{"formula": "Fr₂AgI₅", "sg": "Fmmm, no. 69", "xc": "r²SCAN+rVV10", "nearest neighbours (Ag–I) [Å]": 2.65, "nearest neighbours (I–I) [Å]": 2.98, "nearest neighbours (Fr–I) [Å]": 3.91}
{"formula": "Sr2PdPt4Sn3", "sg": "P-4m2", "xc": "r2SCAN meta-GGA", "volume [Å³ per atom]": 22.2}
{"formula": "Ag2AuAl", "sg": "P4/nmm", "xc": "r2SCAN meta-GGA", "interband ε2 (3 eV)": 6.1, "interband ε2 (5 eV)": 3.4}
{"formula": "Cu₃Mo₂O₈(OH)₂", "sg": "P2₁/c, no. 14", "xc": "r²SCAN+U", "field gradient Vzz (Mo) [×10²¹ V/m²]": 3.90, "field gradient's asymmetry (Mo)": 0.75, "quadrupole coupling size (Mo) [MHz]": 2.07, "highest NQR line (Mo) [MHz]": 0.571, "field gradient Vzz (H) [×10²¹ V/m²]": 3.71, "field gradient's asymmetry (H)": 0.01}